Calculated properties

CoPdSi₄ (R-3m) / r²SCAN (remark: metallic, and in good metals electrons carry most of the heat) / electronic thermal conductivity from the Wiedemann–Franz law at room temperature 60 W/m-K / bulk/shear modulus ratio 3.26 / longitudinal acoustic velocity 6.51 km/s / shear wave velocity 3.04 km/s / average sound velocity 3.42 km/s / TD 422 K / lower limit of lattice thermal conductivity 1.2 W/m-K
SrCo₂C₂ (I4/mmm) / r²SCAN / DOS at the Fermi level 0.23 per eV per atom
KNaTlSb (F-43m) / r2SCAN+rVV10 shifted to the HSE06 gap / direct absorption coefficient at 589 nm 57 per μm / ideal solar cell efficiency for a 0.5 μm thick absorber with direct absorption only 2.9 %
TlMgAuSe2 (P2/c) / HSE / calculated minimum direct band gap 2.19 eV / calculated band gap including spin-orbit coupling 1.69 eV / calculated lowest direct bandgap including spin-orbit interaction 2.03 eV
TaRuAs (P-6m2) / r²SCAN / mean Bader basin volume V_Bader of Ta 13.6 Å3 / mean Bader basin volume V_Bader of Ru 16.3 Å3 / mean Bader basin volume V_Bader of As 15.7 Å3
Li₃CeBi₂S₆ (C2/m) / r²SCAN / number of electrons in occupied 5d states per Ce atom 1.8 / number of electrons in occupied 4f states per Ce atom 1.2 / occupied Ce 4f band center relative to the valence band maximum -0.28 eV / number of electrons in occupied 6s states per Bi atom 2.0 / occupied Bi 6s band center relative to the valence band maximum -10.97 eV / number of electrons in occupied 6p states per Bi atom 2.1
CsRbHBr₃ (Cmcm) / r2SCAN+rVV10 / average Bader charge of Cs 0.85 e / average Bader charge of Rb 0.85 e / average Bader charge of H 0.27 e / average Bader charge of Br -0.66 e
C7H14N2O4 (P-1) / r2SCAN+rVV10 / hydrostatic pressure coefficient of the energy gap 76.4 meV/GPa / calculated volume deformation potential of the band gap aV -1.14 eV / calculated logarithmic volume derivative of the minimum direct bandgap -1.18 eV / incompressibility K 14.9 GPa
NaScIn₂I₆ (R3) / r2SCAN+rVV10 / main component Vzz of the EFG tensor at Na 0.161 ×10²¹ V/m² / sodium electric field gradient (EFG) asymmetry parameter 0.00 / abs(CQ) for Na 0.405 MHz / highest nuclear quadrupole resonance frequency of sodium 0.202 MHz / main component Vzz of the EFG tensor at Sc 0.151 ×10²¹ V/m² / scandium electric field gradient (EFG) asymmetry parameter 0.00
La₃Au₈In₃ (Immm) / r²SCAN / orbital-resolved DOS at EF for La 5d (eV⁻¹ per La atom) 0.87 / orbital-resolved DOS at EF for La 4f (eV⁻¹ per La atom) 0.12 / orbital-resolved DOS at EF for Au 5d (eV⁻¹ per Au atom) 0.074 / orbital-resolved DOS at EF for In 5s (eV⁻¹ per In atom) 0.056 / orbital-resolved DOS at EF for In 5p (eV⁻¹ per In atom) 0.56
ordered Ba₁.₅Sr₀.₅SnO₃ (P-3m1) / r2SCAN+SOC / valence-band spin splitting 0.00 meV / VB spin-splitting coefficient α 0.00 eV Å / conduction-electron spin splitting 0.00 meV / spin-splitting coefficient αCB 0.00 eV Å
Y₂AuGa₇ (P4mm) / r²SCAN / average Bader charge of Y 1.70 e / average Bader charge of Au -1.47 e / average Bader charge of Ga -0.28 e